Computed values

formula; symmetry; system; functional; result
MgGaAs (100) surface; C2, No. 5; thickness t = 14.8 Å; r²SCAN+rVV10; EA 4.3 eV
Y5Co2Pt; Fmmm, No. 69; substitutional Fe impurity at the Co site (Fe_Co), 1 out of 8; optPBE-vdW; density of states within about 0.4 eV of the Fermi energy 0.925 states/eV per atom